{"compound": "Zn/Ge co-doped rocksalt GaN with 25% Zn and 25% Ge on the cation sites", "system": "zero external stress, random alloy modelled by one Ga24Zn12Ge12N48 SQS", "method": "r2SCAN+rVV10", "mean Bader charge of Ga [e]": 1.75, "mean Bader charge of Ge [e]": 2.11, "mean Bader charge of Zn [e]": 1.22, "mean Bader charge of N [e]": -1.71}
{"compound": "tetragonal SrTiO3", "system": "point defect Cr(Ti), overall spin moment 2 μB when the defect charge is 0, 3 μB when it is -1", "method": "HSE06", "remark": "depends on the cell's size; may include a distortion of the host itself", "mass-weighted displacement ΔQ between the charge states (0/-1) [amu^½ Å]": 2.05, "largest displacement of an atom between the charge states (0/-1) [Å]": 0.14}
{"compound": "Cu(cyclo[CCHCHCHCH])(P(CH3)3) adsorbed on Al/Cu-terminated η2-CuAl(001) (axes b < c < a)", "method": "rev-vdW-DF2", "shortest bond from adsorbate Cu to surface Al [Å]": 2.44, "shortest bond from adsorbate Cu to surface Cu [Å]": 2.59, "shortest bond from adsorbate C to surface Al [Å]": 2.07, "Cu-P bond length within the adsorbate [Å]": 2.22, "C-P bond length within the adsorbate [Å]": 1.83, "Cu-C bond length within the adsorbate [Å]": 2.14}
{"compound": "amorphous 3:2:1 indium-gallium-zinc oxide", "system": "O atom (bonded to 3 In and 1 Zn; 3.75 Å from the defect) at interstitial H (charge -1; as H on metal; nearest metals In at 1.8 Å, Zn at 2.1 Å, Ga at 2.7 Å, Zn at 3.1 Å and Ga at 3.5 Å)", "method": "r2SCAN", "remark": "not checked against measurements; a learned potential made the glass; usually not the lowest form at this charge; without the cell's charged background, about 0.2 eV higher per unit of positive charge; with the core hole its sign may differ", "initial-state O 1s binding-energy shift (relative to its element's mean in the defect-free film) [eV]": -0.16, "initial-state O 1s binding-energy shift (relative to the same atom without the defect) [eV]": -0.25}
{"compound": "bare wurtzite ZnO(10-10)", "system": "C atom (in C4H10AlO; bonded to 3 H and C; one of 2 alike) of the adsorbed product of the step AlMe2(OiPr) → AlMe(OiPr)* + Me*, coverage 0.75 per nm²", "method": "r2SCAN ΔSCF on r2SCAN+rVV10 geometries", "remark": "its lab check passed, but had no case like this; the product may have lower forms", "core-level C 1s binding energy (from the vacuum level of the adsorbate-free surface, calibrated to one measured line) [eV]": 289.76}
{"compound": "initially bare Au(111), after adsorbing 27.5 F per nm²", "system": "reaction 1/2 F2(g) → F(surface), 0.87 nm² cell", "method": "r2SCAN+rVV10", "remark": "this method missed its lab check; a rebuilt layer, which a real surface needn't reach", "mean reaction energy (from zero up to this coverage) [eV]": -1.69, "mean reaction energy (from 20.6 per nm² up to this coverage) [eV]": -1.64}
{"compound": "Al2O3 on InGa3Zn2O8 (both amorphous)", "system": "O atom (bonded to 1 H at 0.96 Å, 1 Ga at 1.85 Å and 1 Zn at 2.10 Å; bonded to the added H; 1.9 Å into the amorphous InGa3Zn2O8 from the interface) at a Ga vacancy with added H (charge -2; 1.6 Å into the amorphous InGa3Zn2O8 from the interface) in a stack", "method": "r2SCAN ΔSCF on HSE06 geometries", "remark": "atoms' shifts narrowly missed their lab check; one small model of the interface; includes a wider rearrangement of the stack; atoms move off their sites", "core-level O 1s binding-energy shift (relative to the same atom without the defect) [eV]": 0.85}
{"compound": "monoclinic-phase (001) HfO2 on top of a-SiO2", "system": "O atom (bonded to 1 O at 1.44 Å and 2 Hf at 2.05 to 2.65 Å; 3.1 Å from the defect's centre; 0.3 Å into the monoclinic HfO2 from the interface) at Y on Hf's site (charge +1; 1.0 Å into the monoclinic HfO2 from the interface) in a stack", "method": "PBEsol ΔSCF on HSE06 geometries", "remark": "atoms' shifts narrowly missed their lab check; one small model of the interface; a final state kept from drawing electrons into an empty level", "core-level O 1s binding-energy shift (relative to the same atom without the defect) [eV]": 3.27, "initial-state part of the O 1s shift (relative to the same atom without the defect) [eV]": 3.11, "final-state (screening) part of the O 1s shift (relative to the same atom without the defect) [eV]": 0.16}
{"compound": "baddeleyite (ZrO2)", "system": "F(O)-Ga(Zr), q = 0, 3-fold coordinated O site, host O–Zr bond lengths 2.05–2.16 Å", "method": "r2SCAN", "Bader charge of O (one atom 4.9 Å from the defect's centre) [e]": -1.36, "Bader charge of O (one atom 5.0 Å from the defect's centre) [e]": -1.36, "Bader charge of O (one atom 5.2 Å from the defect's centre) [e]": -1.35, "Bader charge of O (one atom 5.3 Å from the defect's centre) [e]": -1.31}
{"compound": "Co substituting for Ni at the Σ5 (210)[001] symmetric tilt grain boundary in CsCl-type NiAl", "system": "one solute atom per 0.73 nm²", "method": "r2SCAN", "remark": "not checked against measurements", "segregation energy from a substitutional site in bulk NiAl (negative if bound) (most stable site) [eV]": 0.02}
{"compound": "Cl-covered Ag(111) at a coverage of 4.6 Cl atoms/nm², starting from the clean surface", "system": "A = 0.86 nm² per surface cell", "method": "r2SCAN+rVV10", "remark": "from a provisional projection", "mean Cl-Ag ICOHP (added Cl bonded to 3 Ag, in an fcc hollow) [eV]": -0.94, "mean Cl-Ag bond order ICOBI (added Cl bonded to 3 Ag, in an fcc hollow)": 0.15}
{"compound": "zinc-blende ZnS", "system": "Ga diffusing interstitially, path: the lowest for long-range travel, charge +3", "method": "HSE06", "remark": "a rival form or path lies close; not checked against measurements", "lowest principal value of the saddle's elastic dipole less the ground state's orientation average (positive if it expands the crystal) [eV]": -2.8, "middle principal value of the saddle's elastic dipole less the ground state's orientation average (positive if it expands the crystal) [eV]": 3.4, "highest principal value of the saddle's elastic dipole less the ground state's orientation average (positive if it expands the crystal) [eV]": 5.3}
{"compound": "amorphous 4:1:1 indium-gallium-zinc oxide", "system": "metal with a share of the trapped electrons at an O vacancy (charge 0)", "method": "r2SCAN", "remark": "such values missed their lab check, which had only other elements; a learned potential made the glass; some sites may ionize in a larger cell; some sites aren't minima in HSE06; some sites include a lasting rearrangement of the glass", "size of the quadrupole coupling C_Q of ¹¹⁵In (mean over 36 sites where that is In) [MHz]": 237, "size of the quadrupole coupling C_Q of ¹¹⁵In (lowest of 36 sites where that is In) [MHz]": 82, "size of the quadrupole coupling C_Q of ¹¹⁵In (highest of 36 sites where that is In) [MHz]": 451, "scatter (1σ) of the size of the quadrupole coupling C_Q of ¹¹⁵In (over 36 sites where that is In) [MHz]": 82, "size of the quadrupole coupling C_Q of ¹¹⁵In (mean over the 5 sites where it's bonded to 3 O) [MHz]": 317, "size of the quadrupole coupling C_Q of ¹¹⁵In (mean over the 24 sites where it's bonded to 4 O) [MHz]": 236}
{"compound": "amorphous In-Ga oxide (In:Ga = 1:5)", "system": "O atom (bonded to 3 Ga; 3.70 Å from the defect) at interstitial H (charge +1; as a hydroxyl; nearest metals Ga at 2.4 Å, Ga at 2.6 Å, Ga at 2.7 Å, In at 2.8 Å and In at 2.9 Å)", "method": "HSE06 on r2SCAN geometries", "remark": "such values missed their lab check; a learned potential made the glass", "quadrupole coupling C_Q of ¹⁷O [MHz]": 5.57}
{"compound": "reaction Mo(CH2CHCH2)Cp(CO)2* + O* → Mo(CH2CCH2)Cp(CO)2* + OH* on Mo(321) precovered with 10.8 O per nm²", "system": "lateral cell area: 1.67 nm²", "method": "harmonic transition-state theory on r2SCAN+rVV10//rev-vdW-DF2", "remark": "the same calculation in rev-vdW-DF2 missed its lab check on clean surfaces' barriers; an adsorbed state may be short-lived; it may split as it lands; the barrier may be far too high, as the path may not begin at the reactant's lowest pose; may be too fast, as any rise to the separated fragments isn't counted", "log10 of the forward rate constant in s⁻¹ (200 °C, per site at unit coverages)": -15.4, "log10 of the forward rate constant in s⁻¹ (300 °C, per site at unit coverages)": -11.0, "log10 of the forward rate constant in s⁻¹ (400 °C, per site at unit coverages)": -7.9}
{"compound": "a bilayer of SnSSe (S-Sn-Se from the bottom) on SnS2 with its upper layer shifted 1/6 of the cell's long diagonal from AbC CaB stacking", "system": "sites lettered from the bottom, anions in capitals, strained to a common lattice, AbC AbC is at 1/3", "method": "r2SCAN+rVV10", "remark": "not checked against measurements", "energy relative to AbC AbC stacking [meV per unit cell]": 51.55, "interlayer spacing between the facing atomic planes [Å]": 3.470, "electrostatic potential step (vacuum above minus below) [mV]": 300.5}